Computed values

Task: estimate the r2SCAN+rVV10 result for the reaction O-H* + SiMe3(NEt2) → O-SiMe3* + HNEt2 (first ligand exchange) on hydroxylated (101) surface of α-cristobalite SiO₂, 4.9 OH nm⁻², all single silanols (A = 1.63 nm² per surface cell).
Answer: r(Si-O), bond formed, in the product geometry 1.67 Å

Q: What does r2SCAN+rVV10 give for an isolated slab of 10 cation layers cleaved from bulk rutile TiO₂ (P42/mnm) along the (001) plane (2×2 cell, with 2 × (O replaced by 2 F) on each face per 84 Å² cell) (remark: not checked against measurements; the k-mesh can miss a band edge)?
A: The bulk-referenced electron affinity (average of the two surfaces) is 5.38 eV.

Q: What does HSE06 ΔSCF on r2SCAN geometries give for an In atom (neighbours O at 2.07, 2.12, 2.23 and 2.31 Å; H at 1.83 Å; nearest metal Zn at 3.17 Å; 1.83 Å from the defect) at an O vacancy holding one H (charge +1; as H on metal; the missing O was bonded to 3 In; nearest metals In at 2.1 Å, In at 2.1 Å, In at 2.6 Å, In at 3.3 Å and Zn at 3.5 Å) in a-In–Ga–Zn–O with cation ratio In:Ga:Zn = 2:1:2 (remark: not checked against measurements; a learned potential made the glass; without the cell's charged background, about 0.2 eV higher per unit of positive charge)?
A: The ΔE_B(In 3d) with respect to the pristine-film In average is 0.19 eV.

Q: What does DFT (LDA) give for Hf₀.₇₅Zr₀.₂₅O₂ (polar orthorhombic Pca2₁) doped with Ga on 6.25% of the cation sublattice and charge-balanced by vacancies on 1.56% of O sites (relaxed lattice parameters and positions (zero stress), one Hf₂₃Zr₇Ga₂O₆₃ SQS, no configurational averaging) (remark: not checked against measurements)?
A: The a-axis lattice parameter is 5.181 Å, the lattice constant b is 4.975 Å and the lattice constant c is 5.004 Å.

Task: estimate the ωB97M-V/C-PCM//B3LYP-D4 result for the aqueous cleavage of the Si-Cl bond of Si(OSiH3)2(OH)-Cl (a cluster model of SiO2 with leftover Cl) by water (helped by HF) (3 extra explicit H2O, [etchant] = 1 M, associative pathway) (remark: this method missed its lab check).
Answer: largest free energy barrier at 25 °C measured from the reactants or any preceding minimum 55.0 kJ/mol and per-bond log10 TST rate (rate in s⁻¹) for 1 M etchant at T = 25 °C 3.2

Task: estimate the PBEsol on r2SCAN+rVV10 geometries result for an unsupported 8-cation-layer Hf₀.₅Zr₀.₅O₂ (111) slab cleaved from the monoclinic P21/c phase (Hf and Zr on alternate atomic planes, top and bottom surfaces each with 4 × (2 F in place of one O) per 49 Å² cell) (remark: not checked against measurements).
Answer: surface energy (mean of both faces, relative to the crystal and free HF and H2O at 0 K) -0.70 J m⁻², E − E_ref (ref.: bulk monoclinic P21/c with isolated HF and H₂O at 0 K) -133.7 meV per cation, substitution energy per O replaced with 2 F, relative to the clean slab, with HF as reactant and H₂O as by-product (negative if exothermic) -1.559 eV and vacuum-level difference ΔE_vac between the two sides (absolute value) 0.01 eV

Q: What does transition-state theory on r2SCAN+rVV10 with PBEsol's prefactor give for an isolated Ru adatom at the A step of stepped Pt(111) (square microfacet) (remark: this method missed its lab check on barriers; the adatom is metastable, as it's lower once it enters or rearranges the surface; the slab's magnetism may be an artefact; the prefactor is assumed, and may be tenfold off)?
A: The frequency per pathway of exchange descent at the step edge at 25 °C is 3.4e+08 s⁻¹, the frequency per pathway of exchange descent at the step edge at 100 °C is 2.1e+09 s⁻¹, the frequency per pathway of exchange descent at the step edge at 250 °C is 1.7e+10 s⁻¹ and the frequency per pathway of exchange descent at the step edge at 400 °C is 5.2e+10 s⁻¹.

Q: What does DFT (r2SCAN) give for an O atom (bonded to 1 In, 1 Ga and 1 Zn at 1.82 to 2.03 Å) in a-In–Ga–Zn–O with cation ratio In:Ga:Zn = 4:2:3 (quenched structure 4, no defects) (remark: such values missed their lab check; a learned potential made the glass)?
A: The ¹⁷O quadrupole coupling C_Q (eQV_zz/h) is 4.44 MHz and the asymmetry parameter of the nuclear quadrupole interaction is 0.52.

Q: What does PBE0-D3(BJ) give for gaseous Co(CO)2(NO)(N2)?
A: The molecular dipole moment is 1.28 D, the energy of the highest occupied molecular orbital is -6.69 eV, the calculated HOMO/LUMO gap, ΔE_H-L is 4.86 eV, the zero-point energy (ZPE) is 83.5 kJ/mol, the standard-state entropy at 298 K is 418 J/(mol K) and the strongest infrared absorption peak, harmonic wavenumber is 1900 1/cm.

Q: What does RPBE//rev-vdW-DF2 give for MoO(OH)Cl₂* → Mo(OH)Cl₂* + O* on the Mo/N-terminated β-Mo₂N(001) surface (remark: the program warned about an electronic state)?
A: The E_TS − E_IS, with the adsorbed reactant as initial state is 1.40 eV.

Task: estimate the B2GP-PLYP-D3(BJ)//ωB97X-D3(BJ) result for the gas-phase dissociative ionization e⁻ + Al(OEt) → Al + OEt⁺ (rearranged) + 2 e⁻ (remark: not checked against measurements).
Answer: thermochemical onset at 0 K 11.32 eV

Q: What does HSE06 on r2SCAN+rVV10 geometries give for scandium replacing gallium paired with oxygen replacing nitrogen at the 180-degree domain wall on (101̄0) in wurtzite GaN (IDB* zigzag inversion boundary, net charge +1 on the defect, crystal coordinates (0.333, 0.667, 0) and (-0.333, 0.333, 0) in the non-polar parent cell, defect density on the wall 1 per 99 Å², wall moving as a whole flat front) (remark: not checked against measurements)?
A: The DW migration barrier, defect-free, same wall area is 3.425 eV.

Task: estimate the DFT (LDA) result for rutile-phase TiO₂ containing 1 Al and 1 Ta in place of Ti atoms per 8 formula units (lowest-energy arrangement considered, -2% biaxial epitaxial strain, (001) film, space group Cm, No. 8, ideal rutile axes ordered a ≤ b) (remark: not checked against measurements; undoped rutile TiO2 comes out much too soft; includes local shifts around the defects).
Answer: average polar displacement of Ti along a 0.010 Å, mean polar off-centring of titanium along the b axis 0.010 Å and mean Ti polar displacement ⟨u_c⟩ 0.032 Å

Q: What does scalar-relativistic r2SCAN give for an isolated pair of neutral Co and Hf atoms (lowest electronic state found, relative to the separate atoms) (remark: not checked against measurements; r2SCAN's free Co atom has a configuration that isn't the lowest in CCSD(T); lacks spin-orbit coupling, which matters here)?
A: The E_int at R = 1.6 Å is 0.335 eV, the E_int at R = 1.8 Å is -2.523 eV and the E_int at R = 2 Å is -2.868 eV.

Task: estimate the LAK on r2SCAN geometries result for an O atom (bonded to 2 In and 2 Zn; 3.80 Å from the defect) at interstitial H (charge +1; as a hydroxyl; nearest metals Ga at 2.3 Å, Zn at 2.6 Å, In at 2.8 Å, In at 2.9 Å and In at 3.0 Å) in amorphous InGaZnO₄ (a-InGaZnO₄) (remark: such values missed their lab check; a learned potential made the glass; includes a lasting rearrangement of the glass).
Answer: ¹⁷O quadrupole coupling C_Q (eQV_zz/h) -2.96 MHz

Task: estimate the ωB97X-D3(BJ) result for gaseous GeH3(NiPr2)⁺ (doublet, cation of: (diisopropylamino)germane).
Answer: energy of zero-point vibrations 5.997 eV